Simulation summary

1. tantalum niobium tungsten oxide (TaNb$_{2}$WO$_{8}$) in Cmm2, orthorhombic, (010) surface, thickness t = 10.5 Å: r2SCAN (remark: doubtful: it includes the strain energy of another functional's geometry) surface energy per unit area 1.42 J m-2
2. BInP$_{2}$(11$\bar{2}$0) surface in P3m1, trigonal, thickness t = 7.2 Å: PBE (remark: doubtful: it includes the strain energy of another functional's geometry) surface energy per unit area -0.02 J m-2
3. ThCr2Si2-type BaRu2As2 in I4/mmm, (101) surface, 3.9 Å film: r2SCAN (remark: doubtful: it includes the strain energy of another functional's geometry) surface energy per unit area 1.30 J m-2
4. Co-Ni-Cu compound CoNi$_{2}$Cu in P4mm, tetragonal, (110) surface, thickness t = 3.5 Å: PBE surface energy per unit area 2.03 J m-2
5. BGaP$_{2}$(11$\bar{2}$0) surface in P3m1, trigonal, thickness t = 3.5 Å: PET-OMat-S (machine-learned potential) surface energy per unit area 0.39 J m-2
6. Ta in Im-3m, (110) surface, 13.9 Å film: LDA (remark: doubtful: it includes the strain energy of another functional's geometry) surface energy per unit area 2.67 J m-2 [measured: Ta (Im-3m): mean surface energy = 2.5 J/m² (solid-vapor, at the melting point)]
7. hexagonal O$_{2}$SY$_{2}$(11$\bar{2}$0) surface, thickness t = 7.6 Å: MACE-MPA-0 (machine-learned potential) surface energy per unit area 1.10 J m-2
8. WSiC2 in P63mc, (11-20) surface, 7.7 Å film: SevenNet-l3i5 (machine-learned potential) surface energy per unit area 2.61 J m-2
9. Ag-In-Bi compound AgInBi in Imm2, orthorhombic, (010) surface, thickness t = 6.3 Å: PET-MAD-S 1.6 (machine-learned potential) surface energy per unit area 0.40 J m-2
10. molybdenum indium telluride (Mo$_{3}$InTe$_{3}$) in P6$_{3}$/m, hexagonal, (0001) surface, thickness t = 6.9 Å: PET-OMAD-S (machine-learned potential) surface energy per unit area 0.90 J m-2
11. sodium gold selenide (NaAuSe) in P6$_{3}$/mmc, hexagonal, (11$\bar{2}$0) surface, thickness t = 8.8 Å: r2SCAN+D3(BJ) surface energy per unit area 0.26 J m-2
12. FeCu4Al5 in P4/mmm, (101) surface, 5.7 Å film: PET-OMat-S (machine-learned potential) surface energy per unit area 1.57 J m-2